{"compound": "SiO2 on Si(001) (model 2)", "system": "O atom (bonded to 2 Si at 1.62 Å with an angle of 124°; 3.3 Å from the defect's centre; 5.0 Å into the amorphous SiO2 from the interface) at an O vacancy (charge 0; 5.2 Å into the amorphous SiO2 from the interface) in a stack", "method": "PBEsol ΔSCF on HSE06 geometries", "remark": "atoms' shifts narrowly missed their lab check; one small model of the interface", "O 1s BE shift (reference: mean peak position inside the amorphous SiO₂, defect absent) [eV]": 0.00, "initial-state (IS) core-level shift ΔEIS of O 1s, with the mean binding energy inside the defect-free amorphous SiO₂ taken as zero [eV]": 0.02, "screening contribution to the O 1s binding-energy shift with respect to the average inside the a-SiO₂ without the defect [eV]": -0.02}